Computed values

regular Si-Si bond with added 2 H near the interface of SiO2 on Si0.5Ge0.5(001) strained to Si, d_int = 1.6 Å (in Si0.5Ge0.5, from interface #1)
functional: HSE
remark: one site in one model; one charge is only metastable; the passivant doesn't stay bonded at the defect; includes a wider rearrangement of the stack; its depth differs with its charge; this method missed its lab check
ε(+2/0) − E_VBM, Si0.5Ge0.5: -1.12 eV